When ErPt2B2C (I4/mmm, No. 139) is calculated with isotropic Eliashberg theory in PBEsol, the isotropic Eliashberg T_c is 16.3 K.